Compound; Symmetry; Case; Theory; Remark; Result
monoclinic ZrO2; P21/c; La on Zr's site next to Si on Zr's site, charge 0, spin 1/2, about C1 symmetry, nucleus: O with 1 Si at 1.69 Å, 1 Zr at 2.20 Å and 1 La at 2.55 Å, 2.13 Å from the atom with the most spin; PBEsol on HSE06 geometries; a lower, rearranged state exists; "isotropic ¹⁷O hyperfine coupling a -61.4 MHz; axial ¹⁷O hyperfine coupling b (A∥ = a + 2b) -44.5 MHz; quadrupole coupling eQVzz/h of ¹⁷O 5.06 MHz; net spin on the atom (in its Voronoi cell) 0.279 electrons"
θ-Al2O3; -; nearest-neighbor N_O–V_Al pair, charge -1, spin 1/2, on the Al site with 4 O at a mean 1.77 Å and the O site with 3 Al at a mean 1.79 Å, about C1 symmetry, nucleus: O with 4 Al at 1.90 to 1.95 Å, 2.59 Å from the atom with the most spin; DD-PBE0 on HSE06 geometries; this charge is never the stable one; "isotropic ¹⁷O hyperfine coupling a -9.14 MHz; axial ¹⁷O hyperfine coupling b (A∥ = a + 2b) -3.22 MHz; quadrupole coupling eQVzz/h of ¹⁷O 2.76 MHz; net spin on the atom (in its Voronoi cell) 0.017 electrons"
HfO2; Pca2_1, orthorhombic; nearest-neighbor La_Hf–Ta_Hf pair, charge +1, spin 1/2, about C1 symmetry, nucleus: O with 3 Hf at 2.03 to 2.15 Å, 4.54 Å from the atom with the most spin; PBEsol on HSE06 geometries; "a lower, rearranged state exists; the electron may be partly the host's own"; "isotropic ¹⁷O hyperfine coupling a -2.24 MHz; axial ¹⁷O hyperfine coupling b (A∥ = a + 2b) -6.29 MHz; quadrupole coupling eQVzz/h of ¹⁷O 1.11 MHz; net spin on the atom (in its Voronoi cell) 0.040 electrons"
β-Ga2O3; C2/m; Be on Ga's site next to In on Ga's site, charge +1, spin 1, on the Ga site with 4 O at a mean 1.84 Å and the Ga site with 6 O at a mean 2.00 Å, about C1 symmetry, nucleus: O with 3 Ga at 1.87 to 2.00 Å, 4.55 Å from the atom with the most spin; DFT-HSE06; -; "isotropic ¹⁷O hyperfine coupling a -25.7 MHz; axial ¹⁷O hyperfine coupling b (A∥ = a + 2b) -19.5 MHz; quadrupole coupling eQVzz/h of ¹⁷O 1.38 MHz; field-gradient asymmetry η 0.15; net spin on the atom (in its Voronoi cell) 0.229 electrons; net s spin on the atom (in its PAW sphere) 0.008 electrons"